{"formula": "Nb2VIr", "sg": "P42/mmc", "xc": "r2SCAN", "plasma energy ħω_p [eV]": 3.43, "square root of the mean-square Fermi velocity [×10⁵ m/s]": 3.14, "figure of merit ρ_0λ [×10⁻¹⁶ Ω m²]": 14.9, "plasma frequency along the direction where it is lowest [eV]": 2.75, "ω_p,max [eV]": 3.73, "product of resistivity and electron mean free path along the most favourable axis [×10⁻¹⁶ Ω m²]": 13.0}
{"formula": "In2SiS3", "sg": "P-1", "xc": "r2SCAN+rVV10", "B/G ratio": 2.11, "longitudinal sound velocity v_L [km s⁻¹]": 2.78, "sound velocity v_T (shear mode) [km s⁻¹]": 1.50, "Debye sound velocity v_D [km s⁻¹]": 1.67, "characteristic Debye temperature Θ [K]": 170, "minimum lattice thermal conductivity [W/mK]": 0.38}